1. LaGa2Cu3O6 [C2/m]: vdW-DF-cx heat of formation -1.65 eV/atom
2. FeZn3Te4 [P-42m]: PBEsol+DMFT calculated band gap 1.12 eV
3. SnRu2MnSc2 [P-3m1, No. 164]: GGA-PBEsol calculated band gap 0.00 eV
4. Cr2MnTe4 [P-1, No. 2]: GGA-PBEsol heat of formation -0.11 eV/atom